Q: What does r²SCAN give for SrZn3Ti4O12 (space group Im-3)?
A: The hole self-trapping energy is 0.35 eV and the depth of the self-trapped hole's level is 0.98 eV.